Simulation summary

Compound & Symmetry & Case & Theory & Result & experiment \\
\hline
Be2CdGe5As2Te2 & P-4m2 & - & r2SCAN+rVV10 & volume 23.2 Å³/atom & - \\
GdGe₃₉PS₇Se₃₂ & P1, No. 1 & - & r2SCAN & energy of formation -0.21 eV/atom & - \\
Al$_4$BiSb$_3$ & #215 & (210) surface plane & r2SCAN+rVV10 & surface energy 0.90 J/m2 & - \\
ThRh3Ag2 & P-3m1 & - & r2SCAN & net moment 0.00 μB/atom & - \\
TaW$_2$Pt & #129 & - & r2SCAN & energy of formation -0.33 eV/atom & - \\
Mg$_3$W$_2$O$_{10}$ & #15 & - & r2SCAN+U & shear modulus 56 GPa; Young's modulus 147 GPa & - \\
Mn$_3$Ga & #139 & (111) surface plane & r2SCAN & surface energy 1.58 J/m2 & - \\
CaHf4N6 & Cmcm & - & PBEsol & shear modulus 114 GPa; Young's modulus 287 GPa & - \\
Zn$_2$SnSiN$_4$ & #7 & (100) surface plane & r2SCAN & surface energy 1.88 J/m2 & - \\
Cs2BeTi3O8 & P21 & - & r2SCAN & energy of formation -2.97 eV/atom & - \\
Cs2ZnInBi2 & P3m1 & - & r2SCAN+rVV10 & shear modulus 14 GPa; Young's modulus 34 GPa & - \\
YIn$_2$SbO$_7$ & #63 & - & HSE06 & computed band gap 3.32 eV & - \\
FeGa & #62 & (210) surface plane & r2SCAN & surface energy 1.13 J/m2 & - \\
TiS & #187 & - & r2SCAN & energy of formation -1.65 eV/atom & TiS (NiAs type, P63/mmc): formation enthalpy -271.96 kJ/mol (298 K) \\
K$_{2}$Mg$_{6}$NaO$_{12}$RbSn$_{2}$ & C2/m & - & r2SCAN & density 4.48 g/cm³; energy above competing phases 65 meV/atom; cohesive energy 4.60 eV/atom & - \\
Mg$_3$HgSn$_4$As$_8$ & #81 & - & r2SCANh & volume 27.6 Å³/atom & - \\